Calculated properties

r2SCAN meta-GGA gives BaHg2Sb2 (space group P-3m1) a bulk modulus of 39 GPa.

r2SCAN meta-GGA predicts that Be2(BO3)F (space group R-3c) has a bulk modulus of 132 GPa.

r2SCAN+U gives Li2VIO7 (space group P-1) a bulk modulus of 73 GPa.

r2SCAN+U gives CoRh2GeO6 (space group R3) a bulk modulus of 223 GPa.

r2SCAN+rVV10 predicts that KAu2BiP2 (space group C2/c) has a bulk modulus of 51 GPa.

r2SCAN meta-GGA gives Ru2CrSb (space group Fm-3m) a bulk modulus of 216 GPa.

r2SCAN+rVV10 predicts that La2Pt3Pb2Bi2 (space group P3m1) has a bulk modulus of 84 GPa.

r2SCAN+rVV10 predicts that Ba2RhIrN2 (space group P4_2/mnm) has a bulk modulus of 105 GPa.

r2SCAN meta-GGA gives Nb2CoB2 (space group Immm) a bulk modulus of 275 GPa.

r2SCAN meta-GGA gives YScPd2 (space group Fm-3m) a bulk modulus of 106 GPa.

r2SCAN meta-GGA gives Pr2AlCrO6 (space group R-3) a bulk modulus of 201 GPa.

r2SCAN meta-GGA predicts that BaCe2O4 (space group Fd-3m) has a bulk modulus of 95 GPa.

r2SCAN meta-GGA gives RbCeSe4 (space group P4/nbm) a bulk modulus of 34 GPa.

r2SCAN meta-GGA gives half-Heusler NiZnSb a bulk modulus of 112 GPa.

r2SCAN meta-GGA gives Os2WAl (space group Fm-3m) a bulk modulus of 310 GPa.

r2SCAN meta-GGA predicts that NbBe3 (space group R-3m) has a bulk modulus of 158 GPa.